4H-Ge, (0001) plane strained biaxially by -1.5% by DFT (PBEsol) → E_strain 5.282 meV per atom, average in-plane stress (tensile positive) -2.515 GPa
Sn2Si3Ge5 (space group #160), -1.5% strain applied along the [0001] axis by PET-OMAD-S (machine-learned potential) → E_strain 1.669 meV per atom, uniaxial stress (tension positive) -1.476 GPa
CuAu-I GaAlAs2, +3% (110) biaxial strain, out-of-plane dimension fixed by DFT (r2SCAN) → E_strain 20.31 meV per atom, average in-plane stress (tensile positive) 4.453 GPa
NiPtFe2 (space group #47), +3% (001) biaxial strain, out-of-plane dimension fixed by EAM (force field) → E_strain 22.98 meV per atom, average in-plane stress (tensile positive) 9.652 GPa
PtNi3GeSi3 (space group Pm), +1.6% biaxial strain in the (001) plane by SevenNet-0 (machine-learned potential) → E_strain 3.140 meV per atom, average in-plane stress (tensile positive) 2.300 GPa
SnHfO4 (space group #65), (001) plane strained biaxially by +1.6% by DFT (PBEsol) → E_strain 6.227 meV per atom, average in-plane stress (tensile positive) 5.271 GPa
HgK2O2 (space group #139), (110) plane strained biaxially by -2% by DFT (PBE) → E_strain 5.140 meV per atom, average in-plane stress (tensile positive) -2.026 GPa
KLaSn2O6 (space group P4/mmm), +1.5% biaxial strain in the (110) plane, other dimensions held by BLYP+D3(BJ) → E_strain 6.445 meV per atom, average in-plane stress (tensile positive) 4.717 GPa
HfZrTiSiO8 (space group P2), -1% biaxial strain in the (100) plane by MACE-MPA-0+D3(BJ) (machine-learned potential) → E_strain 1.690 meV per atom, average in-plane stress (tensile positive) -2.230 GPa
AlMoTiC (space group #164), (0001) plane strained biaxially by +3% by PET-OMat-S (machine-learned potential) → E_strain 23.46 meV per atom, average in-plane stress (tensile positive) 8.696 GPa
3C-SiC (space group #216), (111) plane strained biaxially by -2% by EDIP (force field) → E_strain 13.60 meV per atom, average in-plane stress (tensile positive) -10.77 GPa
Ti3CaBa2O9 (space group #65), [001], [100] shear strain component = +1.2% by DFT (r2SCAN) → E_strain 0.674 meV per atom, shear stress 1.463 GPa
C14 Laves phase Fe2Ti (space group #194), (0001) plane strained biaxially by -2.4% by EAM (force field) → E_strain 16.68 meV per atom, average in-plane stress (tensile positive) -8.702 GPa
ScCoSi (space group Pnma), -2.25% uniaxial strain along [100] by MACE-MPA-0 (machine-learned potential) → E_strain 4.167 meV per atom, uniaxial stress (tension positive) -4.068 GPa
rutile GeO2 (space group P42/mnm), +1% uniaxial strain along [001] by PET-OMat-S+D3(BJ) (machine-learned potential) → E_strain 1.184 meV per atom, uniaxial stress (tension positive) 3.873 GPa
Al6TaTi (space group #65), +3% (010) biaxial strain, out-of-plane dimension fixed by EAM (force field) → E_strain 14.56 meV per atom, average in-plane stress (tensile positive) 3.399 GPa
Li2TaNbO6 (space group I4mm), -0.75% biaxial strain in the (001) plane by DFT (PBEsol) → E_strain 1.218 meV per atom, average in-plane stress (tensile positive) -2.070 GPa
MoWO6, 2D form, biaxial in-plane strain ε = +1.6% by DFT (PBEsol) (remark: doubtful) → E_strain 7.888 meV per atom
SnPbCl4, 2D form, uniaxial ε = +4% along the shortest lattice translation by DFT (PBEsol) → E_strain 3.210 meV per atom, σ_2D (uniaxial, tensile positive) 0.630 N/m
InCsCl2 (space group #63), [100], [001] shear strain component = +4.5% by DFT (PBE) → E_strain 0.285 meV per atom, shear stress 0.053 GPa
Pt7NiGe2Si6 (space group Pm), +0.8% uniaxial strain along [100] by SevenNet-0 (machine-learned potential) → E_strain 0.227 meV per atom, uniaxial stress (tension positive) 0.610 GPa
InZnScO4 (space group #160), -1.6% strain applied along the [11-20] axis by DFT (PBEsol) → E_strain 1.473 meV per atom, uniaxial stress (tension positive) -2.359 GPa
Mo2NbTa (space group #10), +1.2% strain applied along the [100] axis by PET-MAD-S 1.6 (machine-learned potential) → E_strain 1.011 meV per atom, uniaxial stress (tension positive) 1.564 GPa
Al6Zr10O (space group #162), (11-20) plane strained biaxially by -1.2% by PET-MAD-S 1.6 (machine-learned potential) → E_strain 3.156 meV per atom, average in-plane stress (tensile positive) -2.090 GPa
AlGaAsSb (space group #160), +1.5% [0001] uniaxial strain, lateral dimensions fixed by PET-OMAD-S (machine-learned potential) → E_strain 1.947 meV per atom, uniaxial stress (tension positive) 1.608 GPa
paraelectric LiNbO3 (space group R-3c), +3% biaxial strain in the (0001) plane by DFT-LDA → E_strain 15.21 meV per atom, average in-plane stress (tensile positive) 7.841 GPa
Ti5Nb (space group Pmmm), +1.2% biaxial strain in the (010) plane by DFT (PBE) (remark: doubtful) → E_strain 1.193 meV per atom
W2S3Se, 2D form, uniaxially strained in-plane by -0.5%, normal to a shortest lattice vector by Stillinger-Weber (force field) → E_strain 0.273 meV per atom, σ_2D (uniaxial, tensile positive) -0.610 N/m
Ni2Cu (space group I4/mmm), +1% biaxial strain in the (001) plane by MACE-MPA-0 (machine-learned potential) → E_strain 1.340 meV per atom, average in-plane stress (tensile positive) 1.846 GPa
Cd4SSe2Te (space group Pmm2), +1% uniaxial strain along [010] by Stillinger-Weber (force field) → E_strain 0.615 meV per atom, uniaxial stress (tension positive) 0.695 GPa
AlInScN3 (space group #156), (0001) plane strained biaxially by +1% by DFT (PBEsol) → E_strain 3.065 meV per atom, average in-plane stress (tensile positive) 4.744 GPa
InAlN2 (space group P3m1), +0.5% uniaxial strain along [0001] by DFT-LDA → E_strain 0.294 meV per atom, uniaxial stress (tension positive) 1.516 GPa